Simulation summary

Crystal  Space group  Case  Method  Remark  Result
Cu2SnS3  -  (010) film, about 11 Å thick (on the ordered crystal's own axes)  r2SCAN  -  VBM depth below vacuum 4.8 eV
YFe2BSi  I4mm  -  PBEsol  doubtful: it relaxed to a cell whose proportions differ from the given one's by over 8%  polycrystalline transverse sound velocity 3.715 km/s; Debye temperature from elastic wave velocities 524.1 K
NdTlS2  R-3m, #166  Bi on the Nd site, 1-in-7 replacement  r2SCAN  -  ΔE_sub 4.9 eV
Ti2Ir2NiCuAl2  P-4m2, #115  neutral Ir antisite on the Ti site, 32-site supercell  r2SCAN  -  mean density of states in a window of roughly ±0.4 eV centred on EF 0.576 states/eV per atom
InGaPAs  R3m, #160  neutral Ga-site vacancy (site 4 of 4), 48-site supercell  PBEsol  doubtful  net μ_spin per cell 0.346 Bohr magnetons; largest single-site spin moment (m_max) 0.046 Bohr magnetons
InAl2N2As  Cm  S substituting for N (site 1 of 4), 1 in 12  HSE03  -  mean density of states in a window of roughly ±0.4 eV centred on EF 0.071 states/eV per atom
CaZn2AlSi  Imm2, #44  -  PET-OMat-S (machine-learned potential)  -  lowest ω_opt(Γ) (< 0 if imaginary) 103.7 1/cm
YPdGa2  Cmcm, #63  Ge on the Ga site, 1-in-16 replacement  PET-OMAD-S (machine-learned potential)  -  ΔE_sub -0.1 eV
NbFe8Al3  P3m1, #156  neutral Fe-site vacancy (site 4 of 4), 36-atom supercell, referenced to the pure elements  MS-B86bl  doubtful: it includes the strain energy of another functional's geometry  formation enthalpy 1.9 eV
GdCoPb3  Fmm2, #42  -  PET-OMat-S (machine-learned potential)  -  volume 26 Å^3/atom
Ga3P2As  C2/m, #12  (001) surface plane, thickness t = 10.0 Å  r2SCAN+rVV10  doubtful: it includes the strain energy of another functional's geometry  specific surface energy 1.2 J/m²
MgCN2  R-3m, #166  Pb on the Mg site, 25% Pb substitution  r2SCAN  -  theoretical maximum gap around the Fermi energy 2.727 eV; theoretical energy of the lowest unoccupied state relative to the highest occupied state 2.727 eV